Within transition-state theory on rev-vdW-DF2//r²SCAN+rVV10, the reaction O-[C4H12NSi]* + MoO2Br2 → O-MoOBr2(O[C4H12NSi])* at a full inhibitor layer of bis(dimethylamino)dimethylsilane (bound by SiMe2(NMe2)2 + H* → SiC4H12N* + C2H7N; 1.8 per nm²), less one molecule per cell, on OH-terminated amorphous Al$_2$O$_3$ (7.2 OH nm⁻²) (1.11 nm² cell, gas at 10 Pa) (remark: not checked against measurements; an unconfirmed saddle; one patch of a glass that a learned potential made; other bonds change too; the product can fall back, so it assumes a further step that takes 1 s; the slab has a lower form; with estimated vibrations) is found to have a log10(net TOF / s⁻¹) at 250 °C, without competing reactions of -6.4, a log10(net TOF / s⁻¹) at 400 °C, without competing reactions of -8.1 and a log10(net TOF / s⁻¹) at 550 °C, without competing reactions of -9.2. Within r²SCAN+rVV10, brookite TiO2 with 2 Al for Ti and 2 Sb for Ti in 8 formula units (lowest arrangement found, stress-free, space group P-1) (remark: not checked against measurements; the brookite cell's phonons weren't tested) is found to have a ⟨Ti–X⟩ bond length of 1.948 angstrom, a Ti-site ECoN of 5.9, a ⟨Sb–X⟩ bond length of 1.977 angstrom, a Sb-site ECoN of 6, a ⟨Al–X⟩ bond length of 1.906 angstrom and an Al-site ECoN of 5.9. Within r²SCAN+rVV10, the etch step (*O)SiF3 + HCl(g) → *OH + SiClF3(g) (HCl breaking the last Si-O back bond; once the site has reacted with 1 HF) on low-quartz SiO$_2$ (0001) surface capped with F at 9.7 atoms per nm² (1.44 nm² cell) is found to have a change in the slab's outward dipole per simulation cell on going from the unreacted surface to the saddle point of -0.14 e Å and a Δμ per cell along the outward normal (final minus initial surface, any gaseous product removed) of 0.01 e Å. Within rev-vdW-DF2, H adatom on Rh(111) precovered with 6.0 H atoms per nm² (1.01 nm² cell) is found to have a d(H_ads–Rh_surf), shortest of 1.81 angstrom. gaseous NiMe2(cod) (cod: 1,5-cyclooctadiene) was studied in PBE0-D3(BJ), where its shortest Ni-C distance, centre to ligand equals 1.921 angstrom, its r$_{max}$(Ni–C), central atom to ligand equals 2.157 angstrom, its IAO net atomic charge on the central nickel atom equals 0.77 e and its Bader charge of the central Ni atom equals 0.57 e. The reaction [C2H5S]* + HfCp(NMe2)3 → NMe2* + [C2H5S]Hf(C5H5)(NMe2)2 (HfCp(NMe2)3 = (cyclopentadienyl)tris(dimethylamido)hafnium) at a full inhibitor layer of ethanethiol (bound by EtSH + OH* → C2H5S* + H2O; 3.3 per nm²) on OH-terminated amorphous HfO$_2$ (6.7 OH nm⁻²) (1.19 nm² cell) was studied in optB88-vdW//r²SCAN+rVV10 (remark: not checked against measurements; an unconfirmed saddle; one patch of a glass that a learned potential made), where its ΔE$_{TS}$ (vs. separated reactants) equals 0.27 eV and its ΔE‡ (from the adsorbed state) equals 1.41 eV. Within DFT-PBEsol, HfO$_2$ (polar orthorhombic, No. 29) doped with Y on 12.5% of cation sites and F on 6.25% of anion sites (stress-free, one quasi-random Hf28Y4O60F4 cell, uniform polarization reversal with oxygen crossing the cation planes, through Pbcm) (remark: not checked against measurements) is found to have a polarization switching barrier of 154.4 meV per formula unit, an energy of the switched state relative to the initial state, with the dopant sites unchanged of 9.6 meV per formula unit and a P$_{sp}$ (half the switching charge along c) of 63.5 μC/cm². Within DFT-PBEsol, a 4-atom In cluster on Ru(0001), with a full layer of H in fcc hollows (lowest form found, unreacted with the surface) (remark: the same calculation in r2SCAN+rVV10 missed its lab check) is found to have an energy gain per atom on clustering of isolated adatoms (positive if clustering is favourable) of 0.08 eV, an energy to remove one atom from the cluster as an isolated adatom of 0.09 eV, a per-atom atomization energy of the supported cluster, to free atoms and the bare surface of 2.64 eV and an E_2 + E_2 − E$_N$ (adsorbed clusters, N the total number of atoms) of 0.19 eV. Within HSE06 + transition-state theory with r²SCAN prefactors, interstitial H in amorphous In-Zn oxide (In:Zn = 1:1) (162-atom sample no. 5) (remark: a learned potential made the glass; the activation energy is too high, to judge by measurements) is found to have a log10(D [cm²/s]) (q = +1, T = 100 °C) of -19.0, a log10(D [cm²/s]) (q = +1, T = 200 °C) of -15.1, a log10(D [cm²/s]) (q = +1, T = 300 °C) of -12.6 and a log10(D [cm²/s]) (q = +1, T = 400 °C) of -10.8. gaseous SeH(NH2)⁺ (doublet, cation of: amidohydridoselenium) was studied in ωB97X-D3(BJ), where its zero-point energy correction equals 0.920 eV, its lowest harmonic vibrational frequency equals 368 cm⁻¹ and its ω$_{max}$ (harmonic) equals 3667 cm⁻¹. a Cu adatom on Hf(0001) was studied in transition-state theory on RPBE with PBEsol's prefactor (remark: the same calculation in r2SCAN+rVV10 missed its lab check on barriers; the slab's magnetism may be an artefact; only a scale, as the barrier is under 3 kT), where its adatom hop rate per path along the easy diffusion direction at 250 °C equals 1.3e+11 s⁻¹ and its adatom hop rate per path along the easy diffusion direction at 400 °C equals 2.4e+11 s⁻¹. Within r²SCAN+rVV10, the etch reaction LiF(s) + 2 pyridine(g) → LiF(py)2(g) (py = pyridine) of bulk solid LiF (space group Fm-3m) is found to have a net reaction energy per atom removed of 1.25 eV. the reaction CH3CH2C(O)CHCHCHCH* + O* → CH3CH2C(O)CHCHCCH* + OH* on Mo(110) was studied in harmonic transition-state theory on RPBE//rev-vdW-DF2, where its log10(k$_f$/s⁻¹) at 200 °C, per site at unit coverages equals -4.4, its log10(k$_f$/s⁻¹) at 300 °C, per site at unit coverages equals -1.3, its log10(k$_f$/s⁻¹) at 400 °C, per site at unit coverages equals 0.9 and its base-10 logarithm of the per-site reverse rate constant in s⁻¹ at 300 °C and unit coverages equals 2.2. Within DFT-r2SCAN, an O atom (bonded to 1 In and 2 Ga; to 2 In and 2 Ga without the defect; 2.95 Å from the defect) at interstitial H (charge -1; as a hydroxyl; nearest metals In at 2.5 Å, Zn at 2.6 Å, Ga at 2.6 Å, In at 2.6 Å and In at 3.0 Å) in amorphous In-Ga-Zn-O (In:Ga:Zn = 2:1:1) (remark: such values missed their lab check; a learned potential made the glass; it may ionize in a larger cell; metals trap two of the electrons, and in HSE06 such forms are almost never as stable as charge +1; includes a lasting rearrangement of the glass) is found to have an electric quadrupole coupling constant C_Q of the O-17 nucleus of 3.04 MHz and a η$_Q$ of 0.65. Within r²SCAN with semicore states, an O atom (bonded to 1 In and 3 Zn at 1.95 to 2.10 Å) in amorphous In-Ga-Zn-O (In:Ga:Zn = 1:3:2) (defect-free, quenched sample 1) (remark: such values missed their lab check; a learned potential made the glass) is found to have an electric quadrupole coupling constant C_Q of the O-17 nucleus of 3.14 MHz. the reaction 7/2 [AlH(CH3)2]2(g) + TiF4(g) → TiAl2(s) + 4 Al(CH3)2F(g) + AlH2(CH3)(g) + 5 CH4(g) was studied in rev-vdW-DF2 (remark: this method missed its lab check, putting depositions too far uphill), where its electronic reaction energy ΔE$_r$ equals -1.54 eV, its reaction free energy at 200 °C with each gas at 1 bar equals -4.86 eV, its reaction free energy at 300 °C with each gas at 1 bar equals -5.58 eV and its reaction free energy at 400 °C with each gas at 1 bar equals -6.28 eV. Sb-substituted polar orthorhombic Hf$_{0.5}$Zr$_{0.5}$O$_2$ with Sb on 12.5% of cation sites and 3.12% of the O sites vacant to compensate it (stress-free, one quasi-random Hf14Zr14Sb4O62 cell) was studied in r²SCAN+rVV10, where its mean atomic charge of Sb from Bader analysis equals 2.01 e, its mean atomic charge of Hf from Bader analysis equals 2.73 e, its mean atomic charge of Zr from Bader analysis equals 2.68 e and its mean atomic charge of O from Bader analysis equals -1.35 e. Within optB86b-vdW on r²SCAN geometries, Au migration by the vacancy mechanism in RuAl (space group Pm-3m) (on Ru's site, paired with a vacancy of Ru, rich limits set by the pure elements or spontaneous vacancies, ignoring other compounds) (remark: the same calculation in r2SCAN missed its lab check; an upper bound; diffusion in real samples may be far faster) is found to have an activation energy for diffusion including vacancy formation in the ruthenium-rich limit of 3.87 eV and an activation energy for diffusion including vacancy formation in the aluminum-rich limit of 2.61 eV. Within B2GP-PLYP-D3(BJ)//ωB97X-D3(BJ), the gas-phase DI process e⁻ + Si(CF$_3$)$_2$ → Si(CF$_3$)⁺ + CF$_3$ + 2e⁻ accompanied by isomerization of the fragment ion (remark: not checked against measurements) is found to have a thermochemical onset at 0 K of 9.41 eV. Within HSE06 on r²SCAN+rVV10 geometries, the 180° domain wall on (10-10) in wurtzite GaP (the zigzag inversion boundary IDB*, at +3% biaxial strain across the polar axis) (remark: not checked against measurements) is found to have a domain wall formation energy (DWE) of 187.2 mJ/m² and an energy barrier for domain-wall motion by one step, per unit area of 459.3 mJ/m². An oxygen-site vacancy complexed with an oxygen-site vacancy in ZrHfO$_4$ (space group Pc) (an ordered alloy, in its lowest form at each charge) was studied in DD-r²SCAN (remark: not checked against measurements), where its minimum eigenvalue of the elastic dipole tensor P(q = +2), electron chemical potential at the VBM (positive for a defect that expands the host) equals -8.5 eV, its P$_2$ (principal elastic dipole components ordered P$_1$ ≤ P$_2$ ≤ P$_3$, positive = expansive), q = +2, E$_F$ = E$_{VBM}$ equals -2.3 eV and its largest eigenvalue of the defect force-dipole tensor at charge +2, with the Fermi level at the valence band edge (positive when the defect expands the lattice) equals 0.9 eV. the vapor-phase ligand metathesis of Al(CH$_3$)$_2$Cl with SiH$_2$Cl$_2$ giving Al(CH$_3$)Cl$_2$ and SiH$_2$ClCH$_3$ was studied in transition-state theory with Eckart tunneling on r²SCAN-D4//ωB97X-D3(BJ) (remark: not checked against measurements), where its log10 of the bimolecular rate constant in cm³/(molecule·s) at 100 °C (high-pressure limit) equals -25.2, its log10 of the bimolecular rate constant in cm³/(molecule·s) at 200 °C (high-pressure limit) equals -23.2, its log10 of the bimolecular rate constant in cm³/(molecule·s) at 300 °C (high-pressure limit) equals -21.8 and its log10 of the bimolecular rate constant in cm³/(molecule·s) at 400 °C (high-pressure limit) equals -20.7. Within DFT-PBEsol, Na on C's site in C (space group Fd-3m) (neutral, 3 unpaired electrons) (remark: from a small supercell, whose images affect the defect strongly) is found to have a separation between the sodium atom and each of its 3 nearest carbon atoms of 1.88 angstrom and a Na–C distance (4th nearest C atom) of 1.92 angstrom. CH$_2$OH* -> HCHO* + H* on PtSi(011) with Si termination, in the b < a < c setting was studied in harmonic transition-state theory on rev-vdW-DF2 (remark: this method missed its lab check on barriers), where its log10 k$_f$(200 °C) in s⁻¹ equals 4.4, its log10 k$_f$(300 °C) in s⁻¹ equals 5.6, its log10 k$_f$(400 °C) in s⁻¹ equals 6.5 and its base-10 logarithm of the per-site reverse rate constant in s⁻¹ at 300 °C and unit coverages equals -1.4. Within DFT-HSE06, Ti on W's site beside O on Se's site in free-standing monolayer 2H-WSe2 (remark: not checked against measurements) is found to have a binding energy E$_b$ (neutral defects, energy released on pairing) of 0.35 eV. tetragonal (P42/nmc) Hf$_{0.5}$Zr$_{0.5}$O$_2$ co-doped with 3.12 at.% In and 3.12 at.% Ta (cation basis) (stress-free, one quasi-random Hf15Zr15InTaO64 cell) was studied in r²SCAN+rVV10 (remark: this method missed its lab check), where its relative energy with respect to the ferroelectric Pca2_1 phase equals 53.9 meV per formula unit. Within DFT-r2SCAN, an O atom (neighbours Zn at 1.91 Å (which has 3 O), Zn at 1.92 Å (5 O), Zn at 1.96 Å (5 O), Zn at 2.36 Å (4 O); 2.6 Å from the defect) at interstitial H (charge 0; as H on metal; nearest metals Zn at 1.7 Å, Zn at 1.8 Å, Zn at 2.1 Å, Zn at 3.5 Å and Ga at 3.5 Å) in amorphous In-Ga-Zn-O (In:Ga:Zn = 2:1:3) (remark: a learned potential made the glass; the structure isn't a minimum in HSE06; this form is never the stable one in HSE06) is found to have a s-channel spin population in the atom's projector augmented-wave sphere of 0.003 electrons and an on-site p spin magnetisation within the PAW radius of 0.105 electrons. Bis(ethylcyclopentadienyl)ruthenium adsorbed on a full inhibitor layer of (dimethylamino)trimethylsilane (bound by SiMe3(NMe2) + H* → SiC3H9* + C2H7N; 2.8 per nm²), less one molecule per cell, on Cu$_2$O(100) slab with 5.6 bridge-bonded OH per nm² (native Cu oxide model) (1.43 nm² cell) was studied in r²SCAN+rVV10, where its nearest-neighbour distance from the molecule's C to surface H equals 2.25 angstrom, its precursor Ru height above the top non-hydrogen atom of the undisturbed layer equals 1.5 angstrom and its net molecular charge in the adsorbed state (Bader partitioning) equals 0.00 e. Bismuth replacing tin in inverse spinel SnZn$_2$O$_4$ (space group P4$_1$22) was studied in DFT-HSE06 (remark: this method missed its lab check), where its maximum stable charge state, q$_{max}$ equals 1 e and its lowest stable defect charge state equals -1 e. An O atom (bonded to 3 In and 1 Ga; 2.59 Å from the defect) at an O vacancy holding two H (charge +2; as one H on metal and a hydroxyl; the missing O was bonded to 2 In and 1 Ga; nearest metals Ga at 1.9 Å, In at 2.3 Å, In at 2.3 Å, Ga at 3.6 Å and In at 3.7 Å) in a-InGaO (In:Ga = 1:1) was studied in DFT-r2SCAN (remark: not checked against measurements; a learned potential made the glass; without the cell's charged background, about 0.2 eV higher per unit of positive charge; with the core hole its sign may differ), where its initial-state O 1s binding energy relative to the average for oxygen in the defect-free film equals 0.23 eV and its O 1s BE shift (initial state only, same atom, defective minus pristine) equals 0.22 eV. dissociative electron ionisation of isolated Zr(NH$_2$)$_3$ (products: Zr(NH$_2$)$_2$, NH$_2$⁺, 2 e⁻) was studied in ωB97M-V//ωB97X-D3(BJ) (remark: not checked against measurements; a ground state's spin is unsure; spin-contaminated), where its thermochemical onset at 0 K equals 15.59 eV. the gas-phase dissociative electron attachment e⁻ + MoO(OMe) → MoO⁻ + OCH3 was studied in ωB97M-V//ωB97X-D3(BJ) (remark: not checked against measurements; a ground state's spin is unsure), where its thermochemical onset at 0 K equals 3.27 eV.